First-principles data

crystal; case; functional; quadrupole coupling eQVzz/h of ¹⁷O [MHz]; net spin on the atom (in its Voronoi cell) [electrons]
low quartz (SiO2); Au-on-Si substitution, charge +1, spin 1, about C1 symmetry, nucleus: O with 2 Si at 1.59 to 1.63 Å, 4.06 Å from the atom with the most spin; r2SCAN on HSE06 geometries; -4.39; 0.066
monoclinic HfO2; complex of a C-on-O substitution and a N-on-O substitution, charge +2, spin 1/2, on the O site with 3 Hf at a mean 2.08 Å and the O site with 3 Hf at a mean 2.08 Å, about C1 symmetry, nucleus: O with 4 Hf at 2.11 to 2.32 Å, 3.52 Å from the atom with the most spin; r2SCAN on HSE06 geometries; -0.71; 0.012